Simulation summary

compound; case; theory; remark; average reaction energy per molecule [eV]; reaction energy of putting back the most weakly held molecule [eV]
W(110) (clean surface); full inhibitor layer of N,N-dimethylaniline (bound by PhNMe2 → C8H10N* + ½ H2), 1.48 nm² cell, 2.0 molecules per nm²; r²SCAN+rVV10; this method missed its lab check on layers' densities and losses; -3.14; -2.62
amorphous Si3N4 with 4.3 F and 4.3 NH per nm²; full inhibitor layer of butanethiol (bound by BuSH → C4H9S* + H*, opening a bond of the surface), 1.16 nm² cell, 1.7 molecules per nm²; r²SCAN+rVV10; "this method missed its lab check on layers' densities and losses; one patch of a glass that a learned potential made; sensitive to the site; the slab has a lower form; this layer may not form"; -1.39; -1.11